At the transition-state theory on r²SCAN+rVV10 level, trichloro(cyclopentadienyl)hafnium adsorbed on non-crystalline Ta2O5 with 4.7 surface OH groups per square nanometer (cell footprint 1.27 nm², gas pressure set to 10 Pa) (remark: not checked against measurements; includes a surface proton's move; one patch of a glass that a learned potential made; the slab has a lower form) shows a log10 of the equilibrium site occupancy (fraction of sites) by the intact molecule at 250 °C, neglecting reactions of 0.0.
According to transition-state theory on ωB97M-V//r²SCAN+rVV10, (cyclopentadienyl)tris(dimethylamido)hafnium adsorbed on a full inhibitor layer of aniline (bound by aniline + OH* → C6H6N* + H2O; 4.2 per nm²) on amorphous HfO2 with 6.7 OH per nm² (1.19 nm² cell, gas at 10 Pa) (remark: not checked against measurements; one patch of a glass that a learned potential made; with estimated vibrations) has a log10 of the equilibrium site occupancy (fraction of sites) by the intact molecule at 250 °C, neglecting reactions of -8.0.
At the transition-state theory on rev-vdW-DF2//r²SCAN+rVV10 level, BCl3 adsorbed on a-Si2N2O with mixed termination (1.7 NH2 + 3.4 OH + 3.4 NH per nm²) (cell footprint 1.18 nm², gas pressure set to 10 Pa) (remark: not checked against measurements; includes a surface proton's move; one patch of a glass that a learned potential made; the slab has a lower form) shows a log10 of the equilibrium site occupancy (fraction of sites) by the intact molecule at 250 °C, neglecting reactions of -0.7.
At the transition-state theory on r²SCAN+rVV10 level, RuO4 adsorbed on a full inhibitor layer of HCOOH (bound by HCOOH + NH2* → CHO2* + NH3; 4.3 per nm²), less one molecule per cell, on non-crystalline Si3N4 with 4.3 surface NH2 and 4.3 surface NH per square nanometer (cell footprint 1.16 nm², gas pressure set to 10 Pa) (remark: not checked against measurements; one patch of a glass that a learned potential made; the slab has a lower form; with estimated vibrations) shows a log10 of the equilibrium site occupancy (fraction of sites) by the intact molecule at 250 °C, neglecting reactions of -5.8.
At the transition-state theory on ωB97M-V//r²SCAN+rVV10 level, H2O adsorbed on a full inhibitor layer of butylphosphonic acid (bound by BuPO3H2 + OH* → PC4H10O3* + H2O; 3.4 per nm²) on non-crystalline SiO2 with 4.1 surface OH groups per square nanometer (cell footprint 1.45 nm², gas pressure set to 10 Pa) (remark: r2SCAN+rVV10 missed its lab check on layers' densities and losses; one patch of a glass that a learned potential made; the slab has a lower form) shows a log10 of the equilibrium site occupancy (fraction of sites) by the intact molecule at 250 °C, neglecting reactions of -4.4.
At the transition-state theory on rev-vdW-DF2//r²SCAN+rVV10 level, bis(ethylcyclopentadienyl)ruthenium adsorbed on a full inhibitor layer of aniline (bound by aniline → C6H6N* + ½ H2; 1.9 per nm²) on clean Ru(0001) surface (cell footprint 1.57 nm², gas pressure set to 10 Pa) (remark: not checked against measurements; with estimated vibrations) shows a log10 of the equilibrium site occupancy (fraction of sites) by the intact molecule at 250 °C, neglecting reactions of -6.9.
At the transition-state theory on r²SCAN+rVV10 level, tetrakis(dimethylamido)hafnium adsorbed on a full inhibitor layer of ethanol (bound by EtOH → C2H5O* + ½ H2; 6.7 per nm²) on bare W(110) (1.48 nm² cell, gas at 10 Pa) (remark: not checked against measurements; with estimated vibrations) shows a log10 of the equilibrium site occupancy (fraction of sites) by the intact molecule at 250 °C, neglecting reactions of -9.1.
At the transition-state theory on r²SCAN+rVV10 level, ethanethiol adsorbed on bare TiN(100) (1.16 nm² cell, gas at 10 Pa) (remark: not checked against measurements) shows a log10 of the equilibrium site occupancy (fraction of sites) by the intact molecule at 250 °C, neglecting reactions of -4.8.
At the transition-state theory on r²SCAN+rVV10 level, bis(ethylcyclopentadienyl)ruthenium adsorbed on a full inhibitor layer of aniline (bound by aniline → C6H6N* + ½ H2; 3.4 per nm²) on bare WC(0001), ending in W (cell footprint 0.88 nm², gas pressure set to 10 Pa) (remark: not checked against measurements; crowded by its periodic images; with estimated vibrations) shows a log10 of the equilibrium site occupancy (fraction of sites) by the intact molecule at 250 °C, neglecting reactions of -4.7.
At the transition-state theory on r²SCAN+rVV10 level, butyl(dimethylamino)dimethylsilane adsorbed on clean Cu(111) surface (cell footprint 1.48 nm², gas pressure set to 10 Pa) shows a log10 of the equilibrium site occupancy (fraction of sites) by the intact molecule at 250 °C, neglecting reactions of -2.9.
According to transition-state theory on rev-vdW-DF2//r²SCAN+rVV10, dicarbonyl(methylcyclopentadienyl)(nitrosyl)molybdenum adsorbed on a full inhibitor layer of (dimethylamino)trimethylsilane (bound by SiMe3(NMe2) + H* → SiC3H9* + C2H7N; 2.7 per nm²) on non-crystalline Al2O3 with 7.2 surface OH groups per square nanometer (cell footprint 1.11 nm², gas pressure set to 10 Pa) (remark: not checked against measurements; one patch of a glass that a learned potential made; the slab has a lower form; with estimated vibrations) has a log10 of the equilibrium site occupancy (fraction of sites) by the intact molecule at 250 °C, neglecting reactions of -8.6.
According to transition-state theory on r²SCAN+rVV10, bis(dimethylamino)dimethylsilane adsorbed on hydroxylated m-ZrO2(-111) surface (4.5 bridging OH/nm²) (cell footprint 1.33 nm², gas pressure set to 10 Pa) (remark: not checked against measurements; includes a rearrangement of the surface) has a log10 of the equilibrium site occupancy (fraction of sites) by the intact molecule at 250 °C, neglecting reactions of -2.9.
According to transition-state theory on optB88-vdW//r²SCAN+rVV10, bis(ethylcyclopentadienyl)ruthenium adsorbed on a full inhibitor layer of bis(dimethylamino)dimethylsilane (bound by SiMe2(NMe2)2 + 2 H* → SiC4H13N* + C2H7N; 2.0 per nm²), less one molecule per cell, on W native oxide, modeled as a-WO3 with 4.1 OH/nm² (cell footprint 1.46 nm², gas pressure set to 10 Pa) (remark: not checked against measurements; one patch of a glass that a learned potential made; with estimated vibrations) has a log10 of the equilibrium site occupancy (fraction of sites) by the intact molecule at 250 °C, neglecting reactions of -1.8.
At the transition-state theory on r²SCAN+rVV10 level, HfCl4 adsorbed on a full inhibitor layer of ethanol (bound by EtOH → C2H5O* + ½ H2; 4.2 per nm²) on clean Pt(111) surface (cell footprint 1.67 nm², gas pressure set to 10 Pa) (remark: not checked against measurements; the reference layer relaxed to a lower form; with estimated vibrations) shows a log10 of the equilibrium site occupancy (fraction of sites) by the intact molecule at 250 °C, neglecting reactions of 0.0.
According to transition-state theory on optB88-vdW//r²SCAN+rVV10, MoCl5 adsorbed on a full inhibitor layer of acetylacetone (enol) (bound by Hacac → C5H7O2* + ½ H2; 3.3 per nm²) on clean Mo(110) surface (cell footprint 1.54 nm², gas pressure set to 10 Pa) (remark: not checked against measurements; each molecule is taken to wait as the bound ion; the adsorbed precursor is ionized, so this holds only at about one per cell; with estimated vibrations) has a log10 of the equilibrium site occupancy (fraction of sites) by the intact molecule at 400 °C, neglecting reactions of -1.1.
At the transition-state theory on rev-vdW-DF2//r²SCAN+rVV10 level, tetrakis(dimethylamido)hafnium adsorbed on clean C54-TiSi2(001) (cell footprint 1.57 nm², gas pressure set to 10 Pa) (remark: not checked against measurements; the slab has a lower form) shows a log10 of the equilibrium site occupancy (fraction of sites) by the intact molecule at 250 °C, neglecting reactions of 0.0.
At the transition-state theory on rev-vdW-DF2//r²SCAN+rVV10 level, ethanol adsorbed on silicon (100) surface, 2×1 dimer reconstruction, with one hydrogen atom on each dimer atom (cell footprint 1.18 nm², gas pressure set to 10 Pa) (remark: not checked against measurements) shows a log10 of the equilibrium site occupancy (fraction of sites) by the intact molecule at 250 °C, neglecting reactions of -9.0.
At the transition-state theory on rev-vdW-DF2//r²SCAN+rVV10 level, pyridine adsorbed on non-crystalline TiO2 with 4.1 surface OH groups per square nanometer (cell footprint 1.46 nm², gas pressure set to 10 Pa) (remark: not checked against measurements; one patch of a glass that a learned potential made) shows a log10 of the equilibrium site occupancy (fraction of sites) by the intact molecule at 250 °C, neglecting reactions of -2.2.
According to transition-state theory on r²SCAN+rVV10, MoOCl4 adsorbed on H-passivated 4H-SiC(0001) with one H atom per top-layer Si (cell footprint 0.98 nm², gas pressure set to 10 Pa) (remark: not checked against measurements; an electron probably moves on adsorption; on the hexagonally stacked one of this polytype's two terraces) has a log10 of the equilibrium site occupancy (fraction of sites) by the intact molecule at 250 °C, neglecting reactions of -9.5.